Calculated properties

According to r2SCAN, CuGa₇Sr₂ (space group P4̄m2, no. 115) has a resistivity times mean free path along worst axis of 33.1 ×10⁻¹⁶ Ω m².

According to r²SCAN+rVV10, BiNi2Te3 (space group C2/m) has a resistivity times mean free path along worst axis of 41.7 ×10⁻¹⁶ Ω m².

According to r2SCAN, GePd₂Sm (space group Pnma, no. 62) has a resistivity times mean free path along worst axis of 56.0 ×10⁻¹⁶ Ω m².

At the r2SCAN level, SrNi2Al9 (space group P6/mmm) shows a resistivity times mean free path along worst axis of 21.3 ×10⁻¹⁶ Ω m².